Calculated properties

We ran r²SCAN on silver on the boron site (Ag_B) in Al7BN8 (Cm) (ordered alloy) (remark: this charge state isn't settled) and found that its Q_Bader(Ag), q = +1 is 0.76 e and its Q_Bader(Ag), q = 0 is 0.68 e.
When an interstitial silver atom (Ag_i) in C-type Sc2O3 is calculated with r²SCAN, the Q_Bader(Ag), q = +3 is 1.00 e, the Q_Bader(Ag), q = +2 is 0.82 e and the Q_Bader(Ag), q = +1 is 0.57 e.
When an interstitial silver atom (Ag_i) in 2H-MoSe2 is calculated with r²SCAN+rVV10, the Q_Bader(Ag), q = +1 is 0.45 e and the Q_Bader(Ag), q = 0 is 0.37 e.